{"compound": "splitting of the cyclic adsorbate CH(O)CHCHCHCHCH into adsorbed C6H6 and one oxygen adatom on the (0001) face of ruthenium", "method": "rev-vdW-DF2", "O–C distance in the transition state, breaking bond [Å]": 1.76, "rigid-slab imaginary frequency at the first-order saddle point, given as a positive number [cm^-1]": 420, "Bader charge on the adsorbate in the transition state (net) [e]": -0.96, "ZPE difference between transition state and initial state [eV]": -0.02}
{"compound": "cyclo[CH(O)CHCHCHCH]_ads → Cp_ads + O_ads on the (111) facet of Rh", "method": "rev-vdW-DF2", "O–C distance in the transition state, breaking bond [Å]": 1.89, "rigid-slab imaginary frequency at the first-order saddle point, given as a positive number [cm^-1]": 423, "Bader charge on the adsorbate in the transition state (net) [e]": -0.68, "ZPE difference between transition state and initial state [eV]": -0.04}
{"compound": "cyclo[CH(O)CHCHCHCH]_ads → Cp_ads + O_ads on the (111) facet of Ni", "method": "rev-vdW-DF2", "O–C distance in the transition state, breaking bond [Å]": 1.86, "rigid-slab imaginary frequency at the first-order saddle point, given as a positive number [cm^-1]": 420, "Bader charge on the adsorbate in the transition state (net) [e]": -0.91, "ZPE difference between transition state and initial state [eV]": -0.06}
{"compound": "HCOOH* dissociation to CHOH* + O* on O/Mo(110) with an initial coverage of 10.7 O atoms/nm²", "system": "in-plane cell area 1.12 nm²", "method": "rev-vdW-DF2", "remark": "the layer has a lower arrangement that the search missed; the barrier may be far too high, as the path may not begin at the reactant's lowest pose; counts from the reactant's rearranged layer; the top may be too high, as its layer is in a higher form than the reactant's", "O–C distance in the transition state, breaking bond [Å]": 1.71, "rigid-slab imaginary frequency at the first-order saddle point, given as a positive number [cm^-1]": 202, "Bader charge on the adsorbate in the transition state (net) [e]": -0.78, "ZPE difference between transition state and initial state [eV]": -0.04}